r2SCAN+rVV10 run on monoclinic Y5SbTe5 (C2/m, monoclinic) finished: product of resistivity and electron mean free path along the least favourable axis = 36.4 ×10⁻¹⁶ Ω m²
r2SCAN+rVV10 run on trigonal Cu3Mg(OH)6Cl2 (P-3m1, trigonal) finished: valence-band effective DOS at 300 K = 1.2e+20 cm^-3, ΔE to next VB (same spin) = 0.32 eV, absolute VBM↑–VBM↓ separation = 0.20 eV